Simulation summary

amorphous MoO3 with 4.1 OH per nm² (a model of molybdenum's native oxide), bis(ethylcyclopentadienyl)ruthenium adsorbed, 1.46 nm² cell, gas at 10 Pa / transition-state theory on optB88-vdW//r2SCAN+rVV10 (remark: not checked against measurements; an electron probably moves on adsorption; its electronic state is in doubt; one patch of a glass that a learned potential made; the adsorbed molecule is an ion) / log10 of the equilibrium fractional coverage by the intact molecule at 250 °C, ignoring reactions: 0.0
an isolated pair of neutral Kr atoms, lowest electronic state found, relative to the separate atoms / scalar-relativistic PBE0 (remark: the same calculation in r2SCAN missed its lab check on noble gases' repulsion below 80 eV) / interaction potential at an internuclear distance of 1.3 Å: 64.36 eV / interaction potential at an internuclear distance of 1.4 Å: 47.31 eV / interaction potential at an internuclear distance of 1.5 Å: 35.53 eV / interaction potential at an internuclear distance of 1.6 Å: 27.03 eV / interaction potential at an internuclear distance of 1.8 Å: 15.13 eV / interaction potential at an internuclear distance of 2 Å: 8.382 eV
amorphous In-Ga-Zn oxide (In:Ga:Zn = 2:1:1), Ga atom (neighbours O at 1.82, 1.88, 1.90 and 1.94 Å; nearest metal Zn at 3.00 Å), defect-free, quenched sample 2 / HSE06 ΔSCF on r2SCAN geometries (remark: not checked against measurements; a learned potential made the glass) / ΔE_B(Ga 2p) with respect to the pristine-film Ga average: -0.34 eV
Ge vacancy near the SiO2/Si0.75Ge0.25(001) interface (Si0.75Ge0.25 strained to Si), distance into Si0.75Ge0.25 from interface 1: 6.3 Å, first coordination shell of 1 Ge and 3 Si / DFT-r2SCAN (remark: one site in one model; a nearby site is lower; a lower state of another sort isn't counted; the same calculation in HSE06 missed its lab check) / effective Hubbard correlation energy U of the defect at charge +1: 0.35 eV / effective Hubbard correlation energy U of the defect at charge 0: 0.39 eV
amorphous In-Ga oxide (In:Ga = 1:1), Ga atom (bonded to 5 O at 1.85 to 2.35 Å), defect-free, quenched sample 2 / r2SCAN with semicore states (remark: such values missed their lab check; a learned potential made the glass) / ⁷¹Ga QCC (C_Q): -25.8 MHz
AuAl (space group P21/m), randomly placed Au atoms on Al sites, 6.0 per 100 lattice sites, or 12% of the Al sites, atoms at rest, averaged over directions / LDA + Kubo-Greenwood on PBEsol geometries (remark: not checked against measurements; the perfect host distorts too; a cell changed shape, which a film might not allow) / ρ_0: 26.7 μΩ-cm / concentration-normalised residual resistivity of the defects: 4.5 μΩ cm per % of sites
single F-for-O substitution in an amorphous oxide with cation composition In:Ga:Zn = 4:1:1, fourfold O site in the pristine host, with Ga at 2.07 Å and In at 2.18, 2.19 and 2.20 Å / DFT-HSE06 (remark: a learned potential made the glass; not checked against measurements; one site in one model) / (1+/1−) charge transition level below the CBM: -1.77 eV
gas-phase dissociation SiMeBr⁺ → SiBr⁺ + CH3 / ωB97M-V//ωB97X-D3(BJ) (remark: not checked against measurements) / dissociation energy at 0 K: 1.79 eV
Σ33 (714)[11-2] STGB in FCC Cu / DFT-r2SCAN (remark: not checked against measurements) / W_sep: 2.94 J/m2
amorphous mixed oxide of indium, gallium and zinc in the atomic proportions 1:1:4, In atom (bonded to 5 O; 3.86 Å from the defect) at interstitial H (charge +1; as a hydroxyl; nearest metals Zn at 2.3 Å, Ga at 2.4 Å, Ga at 2.7 Å, Zn at 2.8 Å and Zn at 3.2 Å) / DFT-r2SCAN (remark: such values missed their lab check, which had only other elements; a learned potential made the glass; includes a lasting rearrangement of the glass) / C_Q(¹¹⁵In): 170 MHz / electric field gradient asymmetry parameter: 0.22
BaZrO3 in its perovskite form, (110) film at -2% biaxial strain, space group Imma, pseudocubic axes a ≤ b / r2SCAN+rVV10 (remark: not checked against measurements) / lattice parameter a: 4.182 Å / lattice constant b: 4.183 Å / lattice parameter c: 4.110 Å / cell volume divided by the number of formula units: 71.85 Å³ / average bond angle at the anions bridging octahedra: 170.9 deg / maximum deviation of the cell angles from 90°: 2.0 deg
amorphous mixed oxide of indium, gallium and zinc in the atomic proportions 4:2:3, In atom (bonded to 5 O; 3.77 Å from the defect) at an O vacancy (charge 0; the missing O was bonded to 3 In and 1 Zn; nearest metals In at 1.7 Å, In at 2.1 Å, Zn at 2.4 Å, In at 2.7 Å and Zn at 3.1 Å) / LAK on r2SCAN geometries (remark: such values missed their lab check, which had only other elements; a learned potential made the glass; it may ionize in a larger cell; the sign means little, as η is near 1) / C_Q(¹¹⁵In): 164 MHz
phosphosilicate glass with one P to eight Si (modelled as Si32P4O74), reaction Si-O + HBr → Si-Br + H-O of one molecule with one Si-O bond, at one 1.62 Å bond picked as typical, with the attacked Si bonded to 4 O, and the leaving O to 2 Si at an angle of 148° to the bond, in the product / r2SCAN+rVV10 (remark: the glass is a bond-switching model) / interatomic distance from the attacked Si center to the leaving-group O: 3.08 Å / d(Si–Br) between the attacked atom and the Br from the molecule: 2.21 Å / Br(molecule)–H(transferred) distance: 2.92 Å / O···H distance (leaving atom to transferred atom): 0.97 Å
free film of polar orthorhombic (Pmn21) HfO2, with water at a chemical potential of -1.5 eV from a free molecule's energy at 0 K, from bulk and surface energies alone / one-shot HSE06 on r2SCAN+rVV10 orbitals and geometries (remark: the same calculation in r2SCAN+rVV10 missed its lab check; rough under about 2 nm) / thickness below which it is more stable than the monoclinic (P21/c) phase (at that phase's density): 1.0 nm
B/P co-doped amorphous silica (3 B and 2 P per 14 Si, Si28B6P4O75 supercell), one CO2 molecule, most favorable site in one cell, center to nearest glass atom 2.8 Å before insertion, shortest contact after insertion 2.82 Å for C–O, no thermal motion / r2SCAN+rVV10 (remark: the glass is a bond-switching model) / 7th highest harmonic vibrational wavenumber of the guest in the rigid glass: 100 cm^-1 / 8th highest harmonic vibrational wavenumber of the guest in the rigid glass: 80 cm^-1 / 9th highest harmonic vibrational wavenumber of the guest in the rigid glass: 60 cm^-1
AlH(EtCp) adsorbed on Al-terminated RuAl(100) / RPBE//rev-vdW-DF2 (remark: the same calculation in rev-vdW-DF2 missed its lab check) / reaction energy of formation from solid aluminum, gaseous CH4 and gaseous H2: 7.96 eV
one Ti adatom on free-standing monolayer 1H-MoS2 with a 21.8° pentagon/heptagon tilt grain boundary (Mo-Mo bonded) / rev-vdW-DF2 on r2SCAN+rVV10 geometries (remark: not checked against measurements; assumes that the spin changes freely; leaving the opening costs more) / barrier to cross the sheet from its landing position: 1.04 eV
ZrO2(-111) (monoclinic, fluorinated surface, 18.0 F/nm²), reaction Zr(hfac)2* + 2 F* → Zr vacancy + ZrF2(hfac)2(g) at a top Zr atom (originally bonded to already come out onto the surface, 6.4 Å from its site, and has 6 F), restructured surface, 1.33 nm² supercell / ωB97M-V//r2SCAN+rVV10 (remark: not checked against measurements; crowded by its periodic images; the surface has many rebuilt forms, and lower ones may exist; the surface is metastable, as it has a lower form) / desorption energy of the etching product: 3.33 eV
a vacancy of S beside a vacancy of S in the same plane in free-standing monolayer 2H-MoS2 / r2SCAN+rVV10 (remark: not checked against measurements) / binding energy E_b for neutral pair from neutral constituents (energy released on pairing): 0.06 eV
adsorbed CH3C(N)NC(CH2)CH2 on the Ni-terminated (100) surface of δ-Ni2Si (axis convention b < a < c) / optB88-vdW//rev-vdW-DF2 (remark: the same calculation in rev-vdW-DF2 missed its lab check) / formation energy relative to CH4(g), NH3(g) and H2(g): 4.96 eV
polar orthorhombic (Pca21) HfO2 with Si on 6.25% of the cation sites and Ce on 6.25% of the cation sites, stress-free, one quasi-random Hf28Si2Ce2O64 cell, single domain, axis 1 the long one and 3 along the polarization as counted from fluorite / DFT-PBEsol (remark: not checked against measurements) / e33: -1.95 C/m² / e31: -1.90 C/m² / e32: -1.93 C/m² / e15: -0.26 C/m² / e24: 0.76 C/m²
zinc telluride (space group F-43m, #216), (111) intrinsic stacking fault, ε_∥ = −2% (biaxial, in-plane, tension positive) / PBEsol on r2SCAN geometries (remark: not checked against measurements) / fault energy per unit area: 14.5 mJ/m²
low-density a-InGaZnO4 model with ρ = 5.53 g·cm⁻³, Zn atom (bonded to 4 O; to 5 O without the defect; 3.37 Å from the defect) at an O vacancy holding two H (charge 0; as two H on metals; the missing O was bonded to 1 Ga and 2 Zn; nearest metals Zn at 1.7 Å, Ga at 2.2 Å, Zn at 2.6 Å, Zn at 3.3 Å and Ga at 3.7 Å) / HSE06 on r2SCAN geometries (remark: such values missed their lab check; a learned potential made the glass; includes a lasting rearrangement of the glass) / ⁶⁷Zn quadrupolar coupling constant C_Q: -23.4 MHz
single F-for-O substitution in an amorphous oxide with cation composition In:Ga:Zn = 2:1:3, threefold O site in the pristine host with Ga at 1.89 Å and In at 2.09 and 2.19 Å, E_F = E_C, ½F2 and ½O2 as references / DD-PBE0 (remark: a learned potential made the glass; not checked against measurements; one site in one model; may include the glass's own relaxation; includes a lasting rearrangement of the glass) / charged-state formation energy (q = +1): -1.54 eV